{"compound": "Ba₃Al₅ intermetallic", "space_group": "No. 194", "method": "DFT-r2SCAN", "ħω_p,a [eV]": 2.2, "plasma energy along the c axis [eV]": 2.9}
{"compound": "Mo₂AlC (molybdenum aluminum carbide)", "space_group": "No. 160", "method": "DFT-r2SCAN", "plasma frequency [eV]": 5.1, "Fermi-surface rms of the electron group velocity [×10⁶ m/s]": 0.55, "sum of the spin-up and spin-down DOS at the Fermi energy [per eV per atom]": 0.44, "electron-phonon coupling parameter λ_ep": 0.38, "transport EPC parameter": 0.41, "energy below which phonons contribute 50% of the transport coupling constant λ_tr [meV]": 23}
{"compound": "orthorhombic Fe₃B", "method": "DFT-PBEsol", "ħω_p (majority spin) [eV]": 1.6, "N(E_F) for majority spin [per eV per atom]": 0.52, "electron-phonon coupling strength in the majority-spin channel": 0.35, "majority-spin transport electron-phonon coupling constant": 0.36, "plasma frequency of the minority-spin carriers [eV]": 1.4, "electron-phonon coupling strength in the minority spin channel": 0.79}
{"compound": "LaAuAl₃ intermetallic", "space_group": "No. 107", "method": "PBEsol + spin-orbit coupling", "plasma frequency [eV]": 4.0, "Fermi-surface rms of the electron group velocity [×10⁶ m/s]": 0.71, "sum of the spin-up and spin-down DOS at the Fermi energy [per eV per atom]": 0.24, "electron-phonon coupling parameter λ_ep": 0.20, "transport EPC parameter": 0.20, "energy below which phonons contribute 50% of the transport coupling constant λ_tr [meV]": 13}
{"compound": "SrRh4As12", "space_group": "Im-3", "method": "DFT-r2SCAN", "plasma frequency [eV]": 2.2, "Fermi-surface rms of the electron group velocity [×10⁶ m/s]": 0.26, "electron–phonon coupling-weighted log-average phonon energy ħω_log [meV]": 18, "ħω̄_2 [meV]": 20, "Eliashberg function moment 2∫ω α²F(ω) dω [meV²]": 270, "phonon energy at which the cumulative electron-phonon coupling λ(ω) reaches half its total [meV]": 18}
{"compound": "LaCoNiAs₂ (lanthanum cobalt nickel arsenide)", "space_group": "No. 129", "method": "DFT-r2SCAN", "plasma frequency [eV]": 3.9, "Fermi-surface rms of the electron group velocity [×10⁶ m/s]": 0.44, "electron–phonon coupling-weighted log-average phonon energy ħω_log [meV]": 13, "ħω̄_2 [meV]": 16, "Eliashberg function moment 2∫ω α²F(ω) dω [meV²]": 120, "phonon energy at which the cumulative electron-phonon coupling λ(ω) reaches half its total [meV]": 11}
{"compound": "MgPd2Sb", "space_group": "Fm-3m", "method": "DFT-r2SCAN", "plasma frequency [eV]": 5.8, "Fermi-surface rms of the electron group velocity [×10⁶ m/s]": 0.86, "electron–phonon coupling-weighted log-average phonon energy ħω_log [meV]": 6.4, "ħω̄_2 [meV]": 9.2, "Eliashberg function moment 2∫ω α²F(ω) dω [meV²]": 68, "phonon energy at which the cumulative electron-phonon coupling λ(ω) reaches half its total [meV]": 5.9}
{"compound": "YbCd2", "space_group": "P63/mmc", "method": "DFT-r2SCAN", "ħω_p,a [eV]": 3.9, "plasma energy along the c axis [eV]": 3.6}